Simulation summary

GeBi₂Te₄, free-standing 2D crystal, +2% uniaxial strain along a shortest lattice vector, other dimensions held
functional: r²SCAN
calculated band gap: 0.44 eV

VTiSi (F-43m)
functional: PBE
density of states within about 0.2 eV of the Fermi level: 1.065 states/eV per atom
mean Fermi velocity: 3.307 10⁵ m/s
spin polarisation near the Fermi level: -29.61 %
largest spin moment on one atom: 1.987 μB

Mg₃H₄O₅ (P-3m1), -2% uniaxial strain along [1-100]
functional: r2SCAN+rVV10
electron effective mass: 0.45 electron masses

WNbSi₂ (R-3m)
functional: r²SCAN
formation energy: 0.19 eV per atom